| compound | case | functional | remark | result |
|---|---|---|---|---|
| (Si, Ce) co-doped monoclinic Hf$_{0.5}$Zr$_{0.5}$O$_2$ (P21/c) with 6.25% Si and 6.25% Ce on the cation sites | fully relaxed Hf$_{14}$Zr$_{14}$Si$_2$Ce$_2$O$_{64}$ supercell, one special quasi-random structure | r²SCAN+rVV10 | the monoclinic phase is strongly distorted | mean Bader charge of Si 3.29 e; mean Bader charge of Hf 2.72 e; mean Bader charge of Zr 2.68 e; mean Bader charge of Ce 2.42 e; mean Bader charge of O -1.36 e |
| Si-doped polar orthorhombic Hf$_{0.25}$Zr$_{0.75}$O$_2$ (Pca2₁) with Si on 6.25% of cation sites | fully relaxed Zr$_{23}$Hf$_7$Si$_2$O$_{64}$ supercell, one special quasi-random structure | r²SCAN+rVV10 | a more distorted form of the stress-free polar phase is lower | mean Bader charge of Si 3.30 e; mean Bader charge of Zr 2.69 e; mean Bader charge of Hf 2.73 e; mean Bader charge of O -1.37 e |